First-principles data

Compound & Space group & System & Theory & Remark & Result \\
\hline
orthorhombic MgZnO$_2$ & Pmc2$_1$ & substitutional Co impurity at the Zn site, alloy with ordered site occupancies & HSE06 hybrid DFT & this method missed its lab check on levels & emission bandwidth at room temperature for electron capture by a center of charge +1 0.70 eV \\
zinc telluride (ZnTe) & - & substitutional Bi impurity at the Te site & HSE06 hybrid DFT & not checked against measurements & emission bandwidth at room temperature for electron capture by a center of charge 0 0.30 eV \\
luzonite-type Ga$_3$AlAs$_4$ & - & substitutional Na impurity at the Al site, alloy with ordered site occupancies & HSE06 hybrid DFT & - & emission bandwidth at room temperature for electron capture by a center of charge -1 0.31 eV \\
ZrSiO4 & I41/amd & C on Si's site & DD-RSH-CAM & - & emission bandwidth at room temperature for electron capture by a center of charge +1 0.78 eV \\